Simulation summary

Calculations on Bi2S3(010) in P21/c with r2SCAN+rVV10 yield an ionization potential of 5.43 eV. Calculations on MgHf18N12S15 in Cm with DFT (r2SCAN) yield a bulk modulus of 118 GPa. With DFT (r2SCAN), we obtain for HfHg in P4/nmm a volume of 21.9 Å³/atom. Calculations on Gd2Si2O7 in P41212 with hybrid DFT (HSE06) yield a computed band gap of 6.64 eV. With DFT (r2SCAN), we obtain for the (11-20) surface of VRu3Ir3 in P63/m a surface energy of 3.34 J/m2. With DFT (r2SCAN), we obtain for MoIrB in Pnma a volume of 11.9 Å³/atom. With DFT (r2SCAN), we obtain for γ′-TaCo3 a bulk modulus of 251 GPa. Calculations on a Na_i center in MgBeAl2Si2N6 in P1 with the study of a defect (r2SCAN, against HSE06's band edges) yield a defect's formation energy in mid-gap, under the growth that favours it of 4.47 eV and a mid-gap cost of interstitial Na from its element of 4.47 eV. Calculations on NiTi3S6 in R3m with DFT-PBEsol yield a magnetic moment of 0.00 μB/atom. Calculations on BaPdSe2 in Cmcm with DFT (r2SCAN) yield a volume of 28.8 Å³/atom. With hybrid DFT (HSE06), we obtain for BaPd3S in Pm-3m a computed band gap of 0.23 eV. With r2SCAN+rVV10, we obtain for GaPHCl in P-3m1 a density of 2.77 g/cm³, an energy above competing phases of 88 meV/atom and a cohesive energy of 3.16 eV/atom. With r2SCAN+U, scaled to measurement, we obtain for BaCaCdGa2GeO8 in P3 an energy of Mn²⁺'s emission from r2SCAN+U of 2.34 eV. With r2SCAN+rVV10, we obtain for TlIn2F7(100) in Immm a surface energy of 0.49 J/m2. Calculations on Nb3WOs(10-17) in R-3m with DFT (r2SCAN) yield a work function of 4.23 eV. With HSE06+D3, we obtain for MgSnS2 in P21/m a formation energy of -1.04 eV/atom. With hybrid DFT (HSE06), we obtain for Ca3Ag6As4S12 in R3 a computed least direct gap of 3.37 eV. Calculations on MoGa2(311) in Fddd with DFT (r2SCAN) yield a work function of 4.39 eV. With DFT (r2SCAN), we obtain for B1 AgCl(100) a surface energy of 0.21 J/m2. Calculations on a neutral V_N center in Sr4In2N in I41/amd with DFT (r2SCAN) yield a change of the net moment by a vacancy of 0.00 μB. Calculations on PtCOI2 in C2/c with r2SCAN+rVV10 yield a magnetic moment of 0.00 μB/atom. Calculations on Pt4PbSb3 in P63/mmc with revTPSS yield a volume of 21.2 Å³/atom. With DFT (r2SCAN), we obtain for Ti4CuAl11 in I4/mmm a density of 3.78 g/cm³, an energy above competing phases of 0 meV/atom, a cohesive energy of 4.33 eV/atom and a states at Fermi level of 0.38 per eV per atom. With DFT (r2SCAN), we obtain for the (311) surface of CsW2O6 in Fd-3m a surface energy of 0.66 J/m2. Calculations on BaLaScRuSiO3 in P4/nmm with DFT-PBEsol yield a shear modulus of 60 GPa and a Young's modulus of 156 GPa. With r2SCAN+rVV10, we obtain for BaLaSb in I4/mmm a shear modulus of 17 GPa and a Young's modulus of 44 GPa. Calculations on Mg4NiO5 in P2/m with r2SCAN+U yield a formation energy of -2.59 eV/atom. With r2SCAN+rVV10, we obtain for HgIn2GaSnP5 in C2 a magnetic moment of 0.00 μB/atom. With DFT (r2SCAN), we obtain for Sc2ZrN(103) in Immm a work function of 3.08 eV. Calculations on Ba4Sb2Te in Pnma with r2SCAN+rVV10 yield a shear modulus of 13 GPa and a Young's modulus of 33 GPa. Calculations on the (130) surface of NbPtAl in Cmcm with DFT (r2SCAN) yield a surface energy of 2.09 J/m2. With hybrid DFT (HSE06), we obtain for Al6Ge5 in R-3c a magnetic moment of 0.00 μB/atom.